Calculated properties

Compound  Symmetry  Case  Theory  Remark  E_f [eV]
Rb2OsO2F4  C2/m  neutral Rb vacancy, 36-atom cell, from the pure elements  r²SCAN  -  4.76
Na3TeH  Pm-3m, No. 221  neutral Cu in an interstitial position (Cu_i), 40-atom cell, from the pure elements  DFT-LDA  doubtful  2.81
InGaAl4As6  Cm  neutral As vacancy (site 6 of 6), 36-atom cell, from the pure elements  HSE  doubtful: it includes the strain energy of another functional's geometry  3.62
TaNiGa  F-43m, No. 216  neutral Ta antisite on the Ga site (Ta_Ga), 24-atom cell, from the pure elements  HSE  doubtful: it includes the strain energy of another functional's geometry  3.90
TaPt2  Immm, No. 71  neutral Ta vacancy (V_Ta), 27-atom cell, Ta-rich  PET-MAD-S 1.6 (machine-learned potential)  -  3.36
Y6ZnSe5  C2/m, No. 12  neutral native Zn interstitial (Zn_i), 36-atom cell, from the pure elements  BEEF-vdW  doubtful: it includes the strain energy of another functional's geometry  2.97
Ga6N3P2As  Pm  neutral Li interstitial, 24-atom cell, from the pure elements  GGA-PBEsol  -  0.27
TaVRh6  P4/mmm, No. 123  neutral vanadium vacancy (Vac_V), 32-atom cell, from the pure elements  r²SCAN+SOC  doubtful: it includes the strain energy of another functional's geometry  3.36
Ba3Bi4O12  Im-3, No. 204  neutral O vacancy (V_O), 38-atom cell, from the pure elements  GGA-PBEsol  -  1.11
Sc2Rh4ZnGa  P4/mmm, No. 123  neutral Ga vacancy (V_Ga), 32-atom cell, from the pure elements  PET-OMAD-S (machine-learned potential)  -  3.78
WPtCu  P4/nmm  neutral Pt vacancy, 54-atom cell, from the pure elements  r²SCAN  -  2.70
Ca2Ni3P4  P-4m2, No. 115  neutral P vacancy (V_P) (3-fold site), 36-atom cell, from the pure elements  PET-OMat-S (machine-learned potential)  -  1.75
Ga2Al2AsSb3  Pm  neutral Sb-on-As antisite (next to 1 Al and 3 Ga), 32-atom cell, from the pure elements  r²SCAN  -  0.39
Pd9CuBi2  P4/mmm, No. 123  neutral Bi vacancy (V_Bi), 24-atom cell, from the pure elements  GGA-PBEsol  -  2.98
YHfNi2Al4  Amm2, No. 38  neutral Al antisite on the Hf site (Al_Hf), 32-atom cell, from the pure elements  r²SCAN  -  1.28
HgZn2STe2  P3m1, No. 156  neutral S antisite on the Te site (S_Te) (next to 3 Hg and 1 Zn), 24-atom cell, from the pure elements  PET-OMat-S (machine-learned potential)  -  -0.38